Computed values

Calculations on TiSHI in R3m with LDA yield an electron effective mass of 1.13 mₑ.